gaseous Ru(CH3CH(CH3)O)F4 by PBE0-D3(BJ)//ωB97X-D3(BJ) => relative energy of the doublet state with respect to the quartet 43.1 kJ/mol